DFT results

Task: estimate the HSE result for a substitutional Sr impurity at the La site paired with a substitutional Mg impurity at the Al site in rhombohedral perovskite LaAlO3 (remark: the host may rearrange around Mg_Al–Sr_La(+2); a level of Mg_Al–Sr_La may be missing).
Answer: Eb (Mg(Al)^2+ + Sr(La)^0 → (Mg(Al)-Sr(La))^2+, positive = bound) 0.44 eV